{"formula": "Zn₅Ni₅CdCa", "sg": "P3m1", "xc": "DFT (r2SCAN)", "density of states within about 0.4 eV of the Fermi energy [states/eV per atom]": 0.613}
{"formula": "Al₃In₃P₂Sb₄", "sg": "P3m1", "case": "substitutional As on the P site (As_{P}) (next to 4 In), 1 in every 6 substituted", "xc": "DFT-PBE", "ΔE_sub [eV]": -0.1}
{"formula": "MoSeTe", "sg": "Cm", "case": "2D form, 1 ML", "xc": "PET-OMat-S+D3(BJ) (machine-learned potential)", "cleavage energy E_cl [J m-2]": 0.6}
{"formula": "SnSi₇", "sg": "P4̄3m", "case": "neutral Si-on-Sn antisite defect (Si_{Sn}), 64-atom supercell, Sn-rich conditions", "xc": "DFT (LDA)", "remark": "doubtful: it includes the strain energy of another functional's geometry", "energy of formation [eV]": -0.5}
{"formula": "cuprite Cu₂O", "xc": "SevenNet-l3i5 (machine-learned potential)", "formation energy per atom [eV/atom]": -0.4, "observed": "formation enthalpy -168.6 kJ/mol, or -0.5825 eV/atom (cubic)"}
{"formula": "Ni₅PdIrCoSi₈", "sg": "Pm", "xc": "MACE-MPA-0 (machine-learned potential)", "arithmetic mean of the Voigt and Reuss shear moduli [GPa]": 71.84, "Hill-averaged Young's modulus [GPa]": 188.1, "highest Γ-point phonon frequency of the simulation cell [1/cm]": 392.0, "ΔE_mix vs. Pm CoPd₂Ni₅Si₈ and Pm CoIr₂Ni₅Si₈ [meV/atom]": -3.580, "Poisson's ratio (Voigt–Reuss–Hill average)": 0.309, "longitudinal wave speed c_L in a polycrystal [km/s]": 6.022}
{"formula": "β-PtI₂", "xc": "DFT-PBEsol", "average volume per atom [Å^3/atom]": 32}
{"formula": "BiTeI", "sg": "P63mc", "case": "S substituting for I, 1 in 8", "xc": "r2SCAN+D3(BJ)", "remark": "doubtful: the moment doesn't fit the electron count, so bands are partly filled on this k-mesh", "net spin magnetic moment per cell [μB]": 0.890, "largest local magnetic moment (spin contribution) [μB]": 0.229}
{"formula": "SiC", "sg": "P6̄m2", "case": "neutral O in an interstitial position (Oᵢ), 36-atom supercell, Si-rich conditions", "xc": "rev-vdW-DF2", "energy of formation [eV]": -3.0}
{"formula": "AuCsSe", "sg": "Cmcm", "case": "neutral Cu in an interstitial position (Cuᵢ), pure-element reservoirs, 24-atom supercell", "xc": "TPSS", "remark": "doubtful: it includes the strain energy of another functional's geometry", "energy of formation [eV]": 2.3}
{"formula": "NbTi₂Hf₂C₅", "sg": "Imm2", "xc": "SevenNet-0 (machine-learned potential)", "θ_D from the mean sound velocity [K]": 598.9}
{"formula": "rutile-type VF₂ (001)", "case": "film 8.2 angstroms in thickness", "xc": "LDA+U", "remark": "doubtful: it includes the strain energy of another functional's geometry", "surface energy σ [J m-2]": 1.4}
{"formula": "Ti2CN", "sg": "R-3m", "case": "neutral N vacancy, 28-atom cell", "xc": "DFT (LDA)", "density of states within about 0.4 eV of the Fermi energy [states/eV per atom]": 0.291}
{"formula": "Ti₄C₂Te₃Se", "sg": "Amm2", "xc": "rev-vdW-DF2", "average volume per atom [Å^3/atom]": 22}
{"formula": "C", "sg": "C2/m", "case": "neutral vacancy (V_{C}) (site 2 of 2), cell size N_atoms = 36", "xc": "SCC-DFTB+LJ (tight binding)", "remark": "doubtful: the moment doesn't fit the electron count, so bands are partly filled on this k-mesh", "computed occupied-unoccupied gap [eV]": 0.000}
{"formula": "AgCuNi₄Te₈", "sg": "F4̄3m", "xc": "MACE-MPA-0 (machine-learned potential)", "bulk elastic modulus [GPa]": 60}
{"formula": "ZrHf₃S₅Se₃", "sg": "Cm", "case": "substitutional vanadium on the Hf site (next to 4 S and 2 Se), 1 in every 6 substituted", "xc": "PBEsol0", "remark": "doubtful: the moment doesn't fit the electron count, so bands are partly filled on this k-mesh", "computed widest band gap in the vicinity of the Fermi level [eV]": 0.648, "computed occupied-unoccupied gap [eV]": 0.000, "net spin magnetic moment per cell [μB]": 1.5, "largest local magnetic moment (spin contribution) [μB]": 1.576}
{"formula": "brookite (TiO₂)", "case": "(010)-oriented surface, film 4.6 angstroms in thickness", "xc": "DFT-PBE", "E_vac − E_CBM [eV]": 4.8, "observed": "TiO2 (phase not stated): electron affinity 4.1 eV (from conduction band minimum versus vacuum)"}
{"formula": "SnGeSi₃", "sg": "R3m", "case": "neutral Ge monovacancy (V_{Ge}) (site 1 of 2), pure-element reservoirs, 30-atom supercell", "xc": "DFT (r2SCAN)", "remark": "doubtful: it includes the strain energy of another functional's geometry", "energy of formation [eV]": 4.0}
{"formula": "Si₃CGe₂", "sg": "P3m1", "case": "substitutional P on the Ge site (P_{Ge}) (site 2 of 2), 25% P-doped", "xc": "DFT-PBE", "density of states within about 0.4 eV of the Fermi energy [states/eV per atom]": 0.264}
{"formula": "SiGe₃O₈", "sg": "P3m1", "xc": "PBEsol0", "remark": "doubtful: it includes the strain energy of another functional's geometry", "ΔE_mix vs. P63/mmc SiO₂ and P63/mmc GeO₂ [meV/atom]": 8.937}
{"formula": "zinc blende HgTe", "case": "substitutional Au on the Hg site (Au_{Hg}), 1 in every 16 substituted", "xc": "DFT-PBEsol", "computed occupied-unoccupied gap [eV]": 0.000}
{"formula": "NbTiSi₂", "sg": "Immm", "xc": "DFT-PBE", "formation energy per atom [eV/atom]": -0.5}
{"formula": "TaSiC₂", "sg": "P3m1", "case": "substitutional P on the C site (P_{C}) (site 3 of 6), 1 in every 18 substituted", "xc": "DFT-PBE", "density of states within about 0.4 eV of the Fermi energy [states/eV per atom]": 0.326}